{"formula": "thermal ALD of NiAl on Al-terminated NiAl(100) from Ni(iPr-dad)2, then Al(C2H5)3", "case": "doses: 10 Pa for 2 s then 100 Pa for 10 s, with 5 s purges, iPr-dad: 1,4-diisopropyl-1,4-diazabutadiene", "xc": "a mean-field microkinetic model on optB88-vdW//rev-vdW-DF2 (worse than guessing on published processes)", "remark": "this model missed its lab check; the model has no sink for the precursor's carbon, so any that stays limits growth; the cycles deposit an excess of the co-reactant's metal, with solid AlN favoured; the co-reactant alone keeps depositing its own metal; not yet steady", "net Al growth per cycle (300 °C) [atoms/nm²]": 72, "net Ni growth per cycle (300 °C) [atoms/nm²]": 0.00, "net Al growth per cycle (400 °C) [atoms/nm²]": 1000, "net Ni growth per cycle (400 °C) [atoms/nm²]": 0.00}
{"formula": "Ni(PF₃)₄/Al(CH₃)₃ thermal ALD of Ni₂Al₃ (Ni(PF₃)₄ dosed first) on Al-terminated Ni₂Al₃(10-11)", "case": "doses: 10 Pa for 2 s then 100 Pa for 10 s, with 5 s purges", "xc": "a mean-field microkinetic model on RPBE//rev-vdW-DF2 (worse than guessing on published processes)", "remark": "this model missed its lab check; saturation is unsure, as dense layers rebuild the surface; no growth of Ni2Al3, with solid C favoured; that may be false, as this functional puts deposition too far uphill", "net Al growth per cycle (200 °C) [atoms/nm²]": 0.00, "net Ni growth per cycle (200 °C) [atoms/nm²]": 0.00}